| Crystal | Case | Method | Metastable trap level E_t − E_v (+1/0) [eV] |
|---|---|---|---|
| monoclinic hafnia | Li interstitial (Liᵢ) | r2SCAN | 4.58 |